DFT results

- ordered Hg0.5Zn0.5Se0.75Te0.25 [No. 6]: PET-OMAD-S (machine-learned potential) compression modulus 52 GPa
- CuLa3N [No. 123]: PBEsol compression modulus 66 GPa
- MgRhZn [Imma]: PBEsol compression modulus 122 GPa
- AgCu2 [No. 227]: PET-OMat-S (machine-learned potential) compression modulus 114 GPa
- FeCoB2 [No. 38]: MACE-MPA-0 (machine-learned potential) compression modulus 245 GPa
- Ca2AlAsO6 [Fm-3m]: PBEsol compression modulus 188 GPa
- Zr4C2AsSe [No. 187]: PBEsol compression modulus 170 GPa
- Pt5Sn [P-62m]: PBEsol compression modulus 245 GPa